Crystal  Space group  Theory  ΔH_f [eV per atom]
Nb₂Mo₄Al₃C₃  C2/c  r²SCAN  -0.3
IBrCl  P1  r2SCAN+rVV10  -0.2
MoCoP  P6̄2m  r²SCAN  -0.6
Zr₂CoCu  P2₁/m  r²SCAN  -0.2
Cu2InSi  P21/m  r²SCAN  0.0
Sr₂Ag₅Ga₄  Fmmm  r²SCAN  -0.3
Cs₂AgBi  Cmcm  r2SCAN+rVV10  -0.4
FrCeCdTe3  Cmcm  r2SCAN+rVV10  -1.3